Calculated properties

r2SCAN ΔSCF on r2SCAN+rVV10 geometries gives an O atom (in C4H13N2OZr; bonded to H and Zr; accepting an H bond from O) of the adsorbed product of the step O-Zr(NMe2)3* + H2O → O-Zr(NMe2)2(OH)* + HNMe2 (earlier: Zr(NMe2)4 binds at O-H and loses NMe2 as HNMe2) on amorphous InGaZnO4 with 6.9 OH per nm² (coverage 0.86 per nm²) (remark: its lab check passed, but had no case like this; one small patch, and a learned potential made the glass; the surface is metastable, as it has a lower form; the product may have lower forms) an O 1s BE (vs. E_vac of the adsorbate-free surface, one-point calibration to experiment) of 536.02 eV, an O 1s CLS relative to the substrate component of 1.47 eV, an initial-state contribution to the O 1s core-level shift relative to the substrate peak of 0.22 eV and a final-state contribution to the O 1s core-level shift relative to the substrate peak of 1.25 eV. B3LYP-D4/C-PCM with no outer waters predicts that [CoBr(H2O)5]²⁺(aq) (octahedrally coordinated, singlet spin state) (remark: a species may have a lower form) has a highest harmonic frequency of 3777 1/cm. r2SCAN molecular dynamics gives one impact of a neutral 15 eV Ar atom on monolayer hexagonal BN (h-BN), freestanding (incident along the normal, aimed at a point 0.1 Å from the middle of the widest gap between the top atoms, on a line that passes 1.35 Å from N at the top and 1.38 Å from B at the top, slab at 0 K, depths below the host's highest atom, negative above it) (remark: one trajectory, not a mean) an instantaneous projectile kinetic energy (t = 1.3 fs) of 15.02 eV, an instantaneous projectile kinetic energy (t = 8.9 fs) of 14.70 eV, an instantaneous projectile kinetic energy (t = 16.6 fs) of 12.46 eV, an instantaneous projectile kinetic energy (t = 26.7 fs) of 3.98 eV, an instantaneous projectile kinetic energy (t = 62.9 fs) of 1.23 eV and an instantaneous projectile kinetic energy (t = 87.6 fs) of 1.29 eV. PBEsol on HSE06 geometries predicts that a complex of a La dopant on a Zr site and an Al dopant on a Zr site in HfZrO4 [Pc] (polar orthorhombic phase, Hf and Zr in alternate (001) planes, charge -1, spin 1/2, about C1 symmetry, nucleus: Al with 4 O at 1.82 to 1.87 Å, part of the defect, 2.82 Å from the atom with the most spin) (remark: this charge is never the stable one; the isotropic part lacks core polarization) has a ²⁷Al isotropic hyperfine coupling constant of -9.87 MHz and a ²⁷Al anisotropic hyperfine constant b (A∥ = a + 2b) of 0.75 MHz. r2SCAN + Kubo-Greenwood on PBEsol geometries gives randomly placed interstitial O atoms in VSi2 [P6222] (12.2 per 100 lattice sites, begun with parallel moments, atoms at rest, averaged over directions, two spin channels in parallel) (remark: not checked against measurements; spin mixing could raise it; the true value may be far higher, owing to localization; the host has few or slow carriers, so it may be off severalfold; some moments ended antiparallel, which may not be the lowest order; the interstitials may not be on their most stable site; another site could change it twofold or more; this functional tends to overestimate metals' moments) a ρ_res of 384 micro-ohm cm and a specific residual resistivity of the defects ρ0/c of 32 μΩ cm per % of sites. r2SCAN+rVV10 gives the reaction BCl3(g) → BCl2* + Cl* (dissociative adsorption; BCl2 goes to the Ge rest atom and Cl to the Ge adatom) at an adatom and the nearest rest atom (bare Ge and bare Ge) on clean germanium (111) surface with a 2×2 array of adatoms (in-plane supercell area 1.66 nm²) a TS distance between the B and Ge atoms that become bonded of 2.08 Å, a TS distance between the Cl and Ge atoms that become bonded of 2.36 Å, a TS bond length of the B–Cl bond that is cleaved of 2.47 Å and a minimum possible magnitude of the imaginary frequency at the saddle point of 157 1/cm. PBEsol on HSE06 geometries predicts that a Se dopant on an O site in bixbyite In2O3 [Ia-3] (charge +1, spin 1/2, about C1 symmetry, nucleus: In with 6 O at 2.12 to 2.25 Å, 3.51 Å from the atom with the most spin) (remark: this charge is never the stable one) has a CQ(¹¹⁵In) of 105 MHz and a spin-up minus spin-down electron count in the atom's Voronoi cell of -0.003 electrons. hybrid DFT (HSE06) predicts that Sc on Hf's site next to interstitial H in monoclinic HfO2 [P21/c] (charge +1, spin 1/2, about C1 symmetry, nucleus: O with 3 Hf at 2.05 to 2.13 Å, 2.72 Å from the atom with the most spin) has a ¹⁷O principal hyperfine coupling constant (smallest in magnitude) of 1.77 MHz, an oxygen-17 hyperfine interaction tensor eigenvalue with the middle absolute value of 2.12 MHz, a ¹⁷O principal hyperfine coupling constant (largest in magnitude) of -18.8 MHz and a core-polarization contribution to the ¹⁷O isotropic hyperfine coupling constant of 5.73 MHz. r2SCAN+rVV10 gives (Zn, Mo)-codoped w-GaN with Zn on 25% and Mo on 8.33% of cation sites (no applied stress, one SQS realization with cell contents Ga32Zn12Mo4N48) (remark: the same calculation in HSE06 missed its lab check; an electronic state is unsure; a structure has almost no gap, so the k-mesh may be too coarse) a calculated Eg (counting any defect levels) of 0.1 eV. r2SCAN on HSE06 geometries gives a vanadium dopant on a Ti site in rutile TiO2 (charge 0, spin 1/2, about C2v symmetry, nucleus: V with 6 O at 1.73 to 2.16 Å, part of the defect and with the most spin) (remark: transition-metal guests' couplings missed their lab check; its structure isn't quite that of the measured centre; the orbital term is left out, and may be large) an A_iso(⁵¹V) of -77.6 MHz and an axial anisotropy (A∥ − A_iso)/2 of the ⁵¹V hyperfine tensor of -96.5 MHz. DD-PBE0 on HSE06 geometries predicts that Ir on Al's site in wurtzite AlN [P63mc] (charge -2, spin 1, about C3v symmetry, nucleus: Al with 4 N at 1.83 to 1.93 Å, 3.09 Å from the atom with the most spin, mean of 6 alike) has a ²⁷Al CQ of -7.05 MHz and a spin-up minus spin-down electron count in the atom's Voronoi cell of 0.014 electrons. DFT (r2SCAN) predicts that an O atom (bonded to 1 Ga and 3 Zn; to 1 Ga and 2 Zn without the defect; 3.58 Å from the defect) at an O vacancy (charge +2; the missing O was bonded to 2 Ga and 1 Zn; nearest metals Ga at 2.3 Å, Zn at 2.3 Å, Ga at 2.4 Å, Ga at 3.1 Å and Ga at 3.4 Å) in amorphous Ga-Zn oxide (Ga:Zn = 2:1) (remark: such values missed their lab check; a learned potential made the glass) has a ¹⁷O quadrupole coupling constant (C_Q) of 3.50 MHz and an asymmetry ηQ of the quadrupole coupling tensor of 0.48. PBE0-D3(BJ) on r2SCAN+rVV10 geometries gives one Xe atom in a-Si:H supercell of composition H12Si108 (hydrogen atomic fraction 10%) (remark: not checked against measurements; a learned potential made the glass) a binding energy at the deepest site in the host (free gas as zero, negative if bound, median across 5 cells) of 0.16 eV. PBEsol on r2SCAN geometries predicts that vacancy-assisted Cd migration in MoC [P-6m2] (occupying the Mo lattice site, associated with a missing Mo atom) (remark: the same calculation in r2SCAN missed its lab check) has an activation energy for diffusion with a frozen-in vacancy concentration of 2.85 eV. rev-vdW-DF2 gives *MoOCl3 → *MoCl3 + *O on CH3*-precovered Mo(110), 7.1 CH3* nm⁻² (slab cell with a surface area of 1.12 nm²) (remark: this method missed its lab check on clean surfaces' barriers; the layer rearranges into a higher form than its reference, and a lower one may exist; the saddle has no imaginary mode on a rigid slab; further bonds break past the saddle) a barrier height from the adsorbed reactant to the transition state of 0.51 eV. LAK on r2SCAN geometries gives an O atom (bonded to 3 Ga; 3.41 Å from the defect) at interstitial H (charge +1; as a hydroxyl; nearest metals Ga at 2.2 Å, Ga at 2.5 Å, In at 2.6 Å, Ga at 2.8 Å and Ga at 3.0 Å) in amorphous In-Ga-O with In:Ga = 1:5 (remark: such values missed their lab check; a learned potential made the glass) a ¹⁷O quadrupole coupling constant (C_Q) of 4.30 MHz.